DFT results

Q: What does r²SCAN give for an O atom (bonded to 3 Ga; 3.86 Å from the defect) at interstitial H (charge +1; as a hydroxyl; nearest metals In at 2.6 Å, Ga at 2.6 Å, In at 3.0 Å, Ga at 3.0 Å and Zn at 3.5 Å) in amorphous InGaZnO4 of low density (5.53 g/cm³) (remark: such values missed their lab check; a learned potential made the glass; includes a lasting rearrangement of the glass)?
A: The ¹⁷O NMR quadrupolar coupling parameter C_Q is 4.79 MHz and the quadrupolar asymmetry parameter ηQ is 0.69.